Formula & Space group & System & Theory & Remark & Result \\
\hline
molybdenum vanadium oxide Mo$_{2}$VO$_{6}$ & P4$_{2}$/mnm & (001) surface plane, 8.3 Å film & AM05 & doubtful: the cell's symmetry or starting geometry may have kept it from a lower structure & N(E) within ~0.2 eV of E$_{F}$ 0.507 states/eV per atom; spin polarization P close to the Fermi level 38.32 %; largest atomic spin magnetic moment 1.275 μB \\
half-Heusler BiPdYb & - & (110) surface plane, 4.7 Å film & r2SCAN & doubtful & N(E) within ~0.2 eV of E$_{F}$ 4.791 states/eV per atom \\
MgZr$_{3}$ intermetallic & Pmmn & - & PBEsol & - & N(E) within ~0.2 eV of E$_{F}$ 0.933 states/eV per atom \\
rhodium germanide Rh$_{2}$Ge & - & slab cut parallel to the (100) plane, about 11 Å thick, with Co for the outermost Rh & HSEsol & - & N(E) within ~0.2 eV of E$_{F}$ 0.360 states/eV per atom; spin polarization P close to the Fermi level -5.18 %; largest atomic spin magnetic moment 2.054 μB \\
ScZrCu$_{4}$Ga$_{2}$ intermetallic & P$\bar{6}$m2 & - & LDA & - & N(E) within ~0.2 eV of E$_{F}$ 0.433 states/eV per atom \\
ScZr$_{4}$In$_{5}$ intermetallic & P4/mmm & (101) surface plane, 9.3 Å film & PBEsol & - & N(E) within ~0.2 eV of E$_{F}$ 0.913 states/eV per atom \\
magnesium palladium arsenide Mg$_{2}$Pd$_{3}$As$_{2}$ & C2/m & - & HSE06 & - & N(E) within ~0.2 eV of E$_{F}$ 0.301 states/eV per atom \\
cadmium tin sulfide Cd$_{4}$SnS$_{5}$ & I4/mmm & - & PBEsol & - & N(E) within ~0.2 eV of E$_{F}$ 0.128 states/eV per atom; shear modulus (VRH average) 33.22 GPa; VRH Young's modulus 87.10 GPa; elastic tensor component C$_{11}$ 113.2 GPa; elastic tensor component C$_{12}$ 66.45 GPa; elastic tensor component C$_{13}$ 47.87 GPa \\
NiAu4 & I4/m & - & PBEsol & - & N(E) within ~0.2 eV of E$_{F}$ 0.488 states/eV per atom \\
Pt$_{6}$Ba$_{2}$GeAs & R$\bar{3}$m & (10$\bar{1}$0) surface plane, 7.7 Å film & r2SCAN & - & N(E) within ~0.2 eV of E$_{F}$ 0.351 states/eV per atom \\
half-Heusler PdMgSb & - & (110) surface plane, 11.1 Å film & PBEsol & - & N(E) within ~0.2 eV of E$_{F}$ 0.385 states/eV per atom \\
Pd$_{2}$Te$_{2}$SeS & P3m1 & two-dimensional (2D) nanosheet, 2 layers & rev-vdW-DF2 & - & N(E) within ~0.2 eV of E$_{F}$ 0.435 states/eV per atom \\